Calculations on NaSn8Ge22MoTe32 (Cm) with r2SCAN+rVV10 yield a density ρ of 6.11 g/cm^3, a cohesive energy of 3.29 eV atom⁻¹ and a N(E<sub>F</sub>) of 0.03 per eV per atom.
With r2SCAN+rVV10, we obtain for copper strontium tin selenide (SrCu<sub>2</sub>SnSe<sub>4</sub>) (Ama2) a density ρ of 5.48 g/cm^3, an energy relative to competing phases of 30 meV/atom and a cohesive energy of 3.87 eV atom⁻¹.
With RPBE, we obtain for NiHg<sub>3</sub>(10-10) surface (P-3m1) (slab: large) (remark: relaxed again to a volume 13% larger than its try's) a DFT (RPBE) adsorption energy for H* of 0.24 eV.
Calculations on perovskite dysprosium orthogallate with a search for hops corrected in HSE06 (with a learned potential, which alone relaxed some or all structures) yield a 3D migration barrier of interstitial H (HSE06) of 0.62 eV.
Calculations on Pb<sub>2</sub>Sc<sub>8</sub>N<sub>7</sub> (P6<sub>3</sub>/mmc) with r2SCAN+rVV10 yield a density ρ of 6.06 g/cm^3, an energy relative to competing phases of 96 meV/atom, a cohesive energy of 6.15 eV atom⁻¹ and a N(E<sub>F</sub>) of 0.29 per eV per atom.
With DFT (r2SCAN), we obtain for alpha-quartz germanium dioxide (P3<sub>2</sub>21) an enthalpy of formation of -1.76 eV atom⁻¹. When it is measured, the formation enthalpy is -131.7 kcal/mol (quartz type).
Calculations on the (201) surface of Na5Mg10In4GaTe20 (P21) with r2SCAN+rVV10 (remark: perhaps lowered by a distortion) yield a surface energy σ of 0.42 J m⁻².
Calculations on the (100) surface of Nd3Os4Ge13 (Pm-3n) with DFT (r2SCAN) yield a surface energy σ of 1.20 J m⁻².
Calculations on CoScAlO4 (P2/m) with r2SCAN+U yield a density ρ of 4.26 g/cm^3 and an energy relative to competing phases of 39 meV/atom.
Calculations on Fe<sub>4</sub>CoAs<sub>4</sub> (Cm) with DFT (r2SCAN) yield a maximum local moment m<sub>max</sub> of 2.99 μB, a magnetic polarization J of 0.92 T, an absolute spin polarisation at the Fermi level of 14 % and an energy of the lowest non-ferromagnetic order relative to the ferromagnetic state of 10.9 meV per magnetic atom.
With r2SCAN+rVV10, we obtain for the (010) surface of Pb2PtSn3O12 (P2/c) a surface energy σ of 1.38 J m⁻².
With DFT (r2SCAN), we obtain for Bi<sub>3</sub>GaO<sub>6</sub> (Cmc2<sub>1</sub>) an atomic volume of 15.4 A^3/atom.
With r2SCAN+rVV10, we obtain for CuAl<sub>4</sub>P<sub>7</sub> (I4<sub>1</sub>/a) a magnetic moment of 0.00 μB per atom.
Calculations on the (100) surface of rock-salt AgF (Fm-3m) with DFT (r2SCAN) yield a ΔE<sub>ads</sub> of undissociated H<sub>2</sub> at the r²SCAN level of -0.09 eV.
With rev-vdW-DF2, we obtain for Al<sub>2</sub>Te<sub>5</sub> (C2/c) a density ρ of 4.86 g/cm^3.
Calculations on MgScInS<sub>4</sub> (P2/c) with r2SCAN+rVV10 yield a magnetic moment of 0.00 μB per atom.
Calculations on Hf<sub>3</sub>SiO<sub>8</sub> (I-42m) with r2SCAN+rVV10 yield an enthalpy of formation of -3.64 eV atom⁻¹.
With DFT (r2SCAN), we obtain for NaSr<sub>2</sub>Y(CN<sub>2</sub>)<sub>4</sub> (P-1) a computed energy gap of 3.74 eV.
With r2SCAN+D4, we obtain for a (11-20)-oriented surface of bismuth telluroiodide (BiTeI) (P3m1) a surface energy σ of 0.42 J m⁻².
Calculations on Ba10CuB5N12(1 0 0) (P4_2/mnm, no. 136) with DFT (r2SCAN) yield a surface energy σ of 0.70 J m⁻².
With DFT (r2SCAN), we obtain for NiGaSb(0001) surface (R-3m) (NSP calculation) a surface energy σ of 0.26 J m⁻².
Calculations on MgCd<sub>4</sub>O<sub>5</sub> (R-3m) with hybrid DFT (HSE06) yield a computed smallest direct band-gap energy E<sub>g</sub>,dir of 1.26 eV and a computed band gap in the presence of spin-orbit coupling of 1.25 eV.
Calculations on Mg8Cd15Zn8PdO32 (C2/m) with r2SCANh yield an enthalpy of formation of -1.68 eV atom⁻¹.
With a learned potential (on structures that it relaxed and DFT didn't), we obtain for nickel metavanadate (NiV<sub>2</sub>O<sub>6</sub>) (C2/m) (ion: O, by: vacancy, directions: 1) a ML-potential V_O hopping barrier E<sub>mig</sub> for the easiest percolating pathway of 1.24 eV.
Calculations on Mg3Co2 (P4/mbm) with DFT (r2SCAN) yield a density ρ of 3.78 g/cm^3, a cohesive energy of 2.69 eV atom⁻¹ and a N(E<sub>F</sub>) of 0.384 per eV per atom.
With DFT (r2SCAN), we obtain for H at an interstitial site (H<sub>i</sub>) in Fe<sub>2</sub>MnSn (Cmcm) a ΔM<sub>tot</sub> of the cell on adding one H atom of -0.59 μB and a net moment loss −ΔM on addition of one H atom of 0.59 μB.
With r2SCAN+rVV10, we obtain for Tl<sub>7</sub>ReP<sub>8</sub>O<sub>16</sub>F<sub>16</sub>(110) surface (C2/m) (remark: perhaps lowered by a distortion) a surface energy σ of 0.23 J m⁻².
With G0W0 with spin-orbit coupling, we obtain for HfSnO<sub>4</sub> (P2<sub>1</sub>2<sub>1</sub>2) a computed energy gap of 5.31 eV.
With DFT (r2SCAN), we obtain for Cu8ZnSi (I4/mmm) a G of 46 GPa and a Young modulus of 125 GPa.
Calculations on Gd<sub>3</sub>AlO(100) surface (Pm-3m) with DFT (r2SCAN) yield a surface energy σ of 1.06 J m⁻².
With hybrid DFT (HSE06), we obtain for BaBe2N2 (I4/mcm) a computed energy gap of 2.32 eV.
With derived from HSE06, and from the study of self-trapping (r2SCAN, with the carrier's self-interaction removed), with any spin-orbit correction, we obtain for Ba<sub>3</sub>SnMo<sub>4</sub>O<sub>16</sub> (C2) a computed bandgap with any SOC correction, minus the depth of the hole polaron level of 1.52 eV.